First-principles data

- Li2CaSi (space group No. 59): r²SCAN interband part of Im ε(ω) at a photon energy of 0.5 eV 0.30, interband part of Im ε(ω) at a photon energy of 0.75 eV 0.63, interband part of Im ε(ω) at a photon energy of 1 eV 1.2, interband part of Im ε(ω) at a photon energy of 1.25 eV 2.2, interband part of Im ε(ω) at a photon energy of 1.5 eV 9.1, interband part of Im ε(ω) at a photon energy of 2 eV 19
- ZnGa6Sn (space group No. 123): r²SCAN interband part of Im ε(ω) at a photon energy of 0.5 eV 172, interband part of Im ε(ω) at a photon energy of 0.75 eV 101, interband part of Im ε(ω) at a photon energy of 1 eV 65, interband part of Im ε(ω) at a photon energy of 1.25 eV 57, interband part of Im ε(ω) at a photon energy of 1.5 eV 46, interband part of Im ε(ω) at a photon energy of 2 eV 18
- MgNi2P (space group No. 62): r²SCAN incompressibility 149 GPa
- skutterudite PrOs4Sb12: r²SCAN ⟨q_Bader⟩(Pr) 1.63 e, ⟨q_Bader⟩(Os) -0.71 e, ⟨q_Bader⟩(Sb) 0.10 e
- BaAl4O7 (space group No. 15): r²SCAN effective mass mn* for electrons 26° away from the a axis 0.42 m0, electron effective mass at 26° from the normal to the ab plane 0.45 m0, electron effective mass along b 0.46 m0
- BaCuIn (space group No. 62): r²SCAN interband part of Im ε(ω) at a photon energy of 0.5 eV 38, interband part of Im ε(ω) at a photon energy of 0.75 eV 43, interband part of Im ε(ω) at a photon energy of 1 eV 35, interband part of Im ε(ω) at a photon energy of 1.25 eV 35, interband part of Im ε(ω) at a photon energy of 1.5 eV 31, interband part of Im ε(ω) at a photon energy of 2 eV 18
- Sc5CCl8 (space group No. 12): r²SCAN second-order elastic constant C11 44.4 GPa, second-order elastic constant C12 13.5 GPa, second-order elastic constant C13 25.6 GPa, second-order elastic constant C22 109 GPa, second-order elastic constant C23 22.7 GPa, second-order elastic constant C33 76.3 GPa
- TlAg2CaCl8 (space group No. 10): r2SCAN+rVV10 Bader volume averaged over Tl sites 18.1 Å^3, Bader volume averaged over Ag sites 18.0 Å^3, Bader volume averaged over Ca sites 13.1 Å^3, Bader volume averaged over Cl sites 29.9 Å^3
- KLi3Np2S6 (space group No. 12): r²SCAN Bader volume averaged over K sites 21.6 Å^3, Bader volume averaged over Li sites 4.2 Å^3, Bader volume averaged over Np sites 19.3 Å^3, Bader volume averaged over S sites 35.3 Å^3
- Ca3Au9Sb2 (space group No. 71): r²SCAN lightness (L*) 84, a* value -1, CIE 1976 b* coordinate 6, chroma in the CIE L*a*b* colour space 6
- CaMnGa3 (space group No. 119): r²SCAN largest sphere-integrated spin magnetic moment 3.84 μ_B
- Ac2NiNpO8 (space group No. 2): r2SCAN+U energy above the hull (EAH) 98 meV/atom, density 8.10 g/cm³, ΔHf (incl. SOC) -2.824 eV atom⁻¹
- Mg2Ag2Au5 (space group P-1): r²SCAN Ag 4d partial density of states at the Fermi level per eV per Ag atom 0.034, Au 5d partial density of states at the Fermi level per eV per Au atom 0.068
- LaIrBN (space group No. 129): r²SCAN average interband ε₂ between 800 and 2500 nm 8.0
- Li2YbVF8 (space group No. 82): r2SCAN+U ab-plane hole mass 15 m0
- BaPoS3 (space group No. 62): r2SCAN+rVV10 number of electrons in occupied 5p states per Ba atom 6.0, occupied Ba 5p band center relative to the valence band maximum -12.17 eV, number of electrons in occupied 6p states per Po atom 3.0, number of electrons in occupied 3p states per S atom 4.9, occupied S 3p band center relative to the valence band maximum -1.63 eV